Simulation summary

[r²SCAN+D3(BJ)] GeH3Cl (Cmc21), +2% biaxial strain in the (001) plane, other dimensions held: calculated direct band gap = 5.353 eV